First-principles data

| Compound | Symmetry | Case | Theory | Result |
|---|---|---|---|---|
| Hf4NiIr3 | Amm2 | wavelength: 633, thickness: 10 | r2SCAN | CIE 1976 a,b chroma 5; flat-surface absorptance averaged over the solar spectrum 45 %; VLT of a 10 nm film 22 %; hyperbolic window width ΔE 0.08 eV |
| Hf2OsRhP2 | P21/m | wavelength: 633, thickness: 10 | r2SCAN | CIE 1976 a,b chroma 1; flat-surface absorptance averaged over the solar spectrum 50 %; VLT of a 10 nm film 20 %; hyperbolic window width ΔE 0.00 eV |
| KCo2P2 | I4/mmm | wavelength: 633, thickness: 10 | r2SCAN | CIE 1976 a,b chroma 18; flat-surface absorptance averaged over the solar spectrum 57 %; luminous transmittance in daylight (10 nm film) 33 %; hyperbolic window width ΔE 0.26 eV; difference in reflectivity between polarization directions at a wavelength of 633 nm 14 points |
| PaNiP | P6_3/mmc | wavelength: 633, thickness: 10 | r2SCAN | CIE 1976 a,b chroma 6; flat-surface absorptance averaged over the solar spectrum 48 %; VLT of a 10 nm film 20 %; hyperbolic window width ΔE 0.00 eV |
| hafnium indium carbide MAX phase | - | wavelength: 633, thickness: 10 | r2SCAN | CIE 1976 a,b chroma 1; flat-surface absorptance averaged over the solar spectrum 48 %; VLT of a 10 nm film 27 %; hyperbolic window width ΔE 0.00 eV |
| NbPb7S2 | P-6m2 | wavelength: 633, thickness: 10 | r²SCAN+rVV10 | CIE 1976 a,b chroma 2; flat-surface absorptance averaged over the solar spectrum 26 %; VLT of a 10 nm film 20 %; hyperbolic window width ΔE 0.00 eV |
| YNi2Ge2 | I4/mmm | wavelength: 633, thickness: 10 | r2SCAN | CIE 1976 a,b chroma 1; flat-surface absorptance averaged over the solar spectrum 45 %; VLT of a 10 nm film 40 %; hyperbolic window width ΔE 0.00 eV |